[r²SCAN] MnPd₄Al (space group C2/m, #12): density of states at the Fermi level = 0.31 per eV per atom
[r²SCAN] Ni₂PtSb (space group P4/mmm, #123): density of states at the Fermi level = 0.48 per eV per atom
[r2SCAN+rVV10] Rb₂CdU₂Se₆ (space group C2/m, #12): density of states at the Fermi level = 0.24 per eV per atom
[r²SCAN] Ca3Au5Ga6 (space group Pmmn): density of states at the Fermi level = 0.35 per eV per atom
[r²SCAN] Sr₄NiSn₈ (space group Pmm2, #25): density of states at the Fermi level = 0.54 per eV per atom
[r²SCAN] Ni₆ZnB₂ (space group Immm, #71): density of states at the Fermi level = 0.46 per eV per atom
[r²SCAN] Ti2Pd9Ge (space group P4/mmm): density of states at the Fermi level = 0.17 per eV per atom
[r²SCAN] La2CoCuAg (space group P21/m): density of states at the Fermi level = 0.70 per eV per atom